First-principles data

| crystal | symmetry | case | functional | remark | quadrupole coupling eQVzz/h of ⁹¹Zr [MHz] | net spin on the atom (in its Voronoi cell) [electrons] |
|---|---|---|---|---|---|---|
| monoclinic ZrO2 | P21/c | Ge on Zr's site next to a vacancy of O, charge +1, spin 1/2, on the O site with 3 Zr at a mean 2.09 Å, about C1 symmetry, nucleus: Zr with 7 O at 2.06 to 2.28 Å, 3.72 Å from the atom with the most spin | PBEsol on HSE06 geometries | this charge is never the stable one | -20.5 | 0.006 |